| crystal | symmetry | theory | remark | result |
|---|---|---|---|---|
| MoPt2 | Immm | r²SCAN + SOC | not checked against measurements; the lattice has imaginary phonons at 295 K in one or more functionals | a-axis ρ₀λ figure of merit in the constant-mean-free-path approximation 5.21 ×10⁻¹⁶ Ω m²; ρλ along the b axis at constant λ 11.6 ×10⁻¹⁶ Ω m²; ρ₀λ product along c (constant mean free path approximation) 17.6 ×10⁻¹⁶ Ω m²; orientation-averaged ρ₀λ figure of merit in the constant-mean-free-path approximation 8.95 ×10⁻¹⁶ Ω m² |
| formation of the CH₂⁺/Br⁻ ion pair in electron collisions with free CH₂Br molecules | - | r²SCAN-D4//ωB97X-D3(BJ) | not checked against measurements | Eth (thermochemical, 0 K) 10.67 eV |
| substrate-free 1L-GaSe with one adsorbed F atom | - | dielectric-dependent range-separated hybrid r²SCAN | - | stable defect charge q (EF = midgap) 0.00 e; stable charge state, max. 1 e; lowest stable charge state -1 e |
| adsorbed Si₂Cl₆ on the Si-terminated (011) facet of PtSi (axes chosen so that b < a < c) | - | optB88-vdW//rev-vdW-DF2 | the same calculation in rev-vdW-DF2 missed its lab check | adsorption energy, with more negative values meaning stronger binding -0.67 eV; ΔE_form with HCl, SiH₄ and H₂ gases as the energy reference -5.58 eV |